First-principles data

compound; symmetry; functional; net spin moment [Bohr magnetons per atom]
PbSi3O8; Immm; PBE0; 0.00
CaLaInBr6; P-6; r2SCAN; 0.00
VO2F; Cc, No. 9; LDA; 0.00
potassium lithium tantalum oxide (KLi3Ta4O12); Im-3, No. 204; r2SCAN+rVV10; 0.00